At the DFT-r2SCAN level, barium substituting for zinc (BaZn) in ordered Mg0.25Zn0.75Se (space group P-43m, cubic) (atomically ordered alloy) shows a closest barium–selenium distance, charge state +1 of 3.01 Å and a displacement of Ba from the lattice site in charge state +1 of 0.44 Å.